Computed values

Zr6CN3 (space group R3) by vdW-DF-cx -> formation energy -1.39 eV/atom
Ag2Se (silver selenide) (space group P2_12_12_1) by r2SCAN -> formation energy -0.13 eV/atom [observed: formation enthalpy = -38 kJ/mol (298 K)]
spinel CdIn2O4, temperature: 300, mass of: In, mass: 178.0 by Boltzmann equation in the hybrid HSE06, with In's mass set to 178 -> share of the lattice thermal conductivity that is tunnelling between modes at 300 K by the Boltzmann equation in HSE06, with one element's mass changed 2.49 %, share of the heat-carrying phonons' scattering that is by four-phonon collisions at 300 K by the Boltzmann equation in HSE06, with one element's mass changed 4.7 %, free path beyond which half of the heat is carried at 300 K by the Boltzmann equation in HSE06, with one element's mass changed 164.3 nm, lattice thermal conductivity along a at 300 K by the Boltzmann equation in HSE06, with one element's mass changed 16.66 W/(m K), lattice thermal conductivity along b at 300 K by the Boltzmann equation in HSE06, with one element's mass changed 16.66 W/(m K), lattice thermal conductivity along c at 300 K by the Boltzmann equation in HSE06, with one element's mass changed 16.66 W/(m K)
Ti2V2O7 (titanium vanadium oxide) (space group P-1) by r2SCAN+U -> bulk modulus 204 GPa
Ca2LaFe2GaO8 (space group Pm) by r2SCAN -> formation energy -2.61 eV/atom
normal spinel MgIn2S4(211) surface by r2SCAN -> surface energy 0.61 J/m2
Sr3Al2As4 (strontium aluminum arsenide) (space group C2/c) by r2SCANh -> volume 26.9 Å³/atom
Ba4CaCu2O6(CO3) (space group Cmm2) by r2SCAN+U+rVV10 -> volume 15.8 Å³/atom